Simulation summary

Nb3Al2 (space group P4/mbm) (at 20 GPa) was studied in WC, where its DOS near E$_F$ (about ±0.2 eV) equals 0.370 states/eV per atom.
Cr$_2$TaTiN$_4$ (space group Pmm2) (pressurized to 4.5 GPa) was studied in SCAN (remark: doubtful), where its DOS near E$_F$ (about ±0.2 eV) equals 0.401 states/eV per atom, its spin polarization around the Fermi energy equals -2.54 % and its largest local magnetic moment (spin contribution) equals 2.476 μ_B.
dicobalt carbide (space group Pnnm) was studied in r2SCAN+SOC, where its DOS near E$_F$ (about ±0.2 eV) equals 0.877 states/eV per atom.
Within GGA-PBEsol, Al$_3$NiPt$_2$Hf$_3$ (space group P$\bar{6}$2m) (uniaxially strained by +2.4% along [0001], zero transverse strain) is found to have a DOS near E$_F$ (about ±0.2 eV) of 0.356 states/eV per atom, an energy relative to the unstrained structure of 6.181 meV per atom and a σ$_{uniaxial}$ (tensile > 0) of 4.461 GPa.
Cu$_4$Pt$_3$ (space group R3m) (biaxially strained by +3% in the (10$\bar{1}$0) plane) was studied in GGA-PBEsol, where its DOS near E$_F$ (about ±0.2 eV) equals 0.525 states/eV per atom, its energy relative to the unstrained structure equals 24.12 meV per atom and its mean biaxial stress (tension positive) equals 9.322 GPa.
Within GGA-PBEsol, an atomically thin sheet of molybdenum ditelluride (in-plane ε$_{xx}$ = ε$_{yy}$ = +3.2%) is found to have a DOS near E$_F$ (about ±0.2 eV) of 0.267 states/eV per atom, an energy relative to the unstrained structure of 26.29 meV per atom and an avg. in-plane σ$_{2D}$ (tension > 0) of 3.477 N/m.
Within GGA-PBEsol, Al$_2$NiPt$_2$Ru$_3$ (space group P4/mmm) is found to have a DOS near E$_F$ (about ±0.2 eV) of 0.926 states/eV per atom.
Cu$_4$ZrLi (space group F$\bar{4}$3m) was studied in mBEEF, where its DOS near E$_F$ (about ±0.2 eV) equals 0.546 states/eV per atom.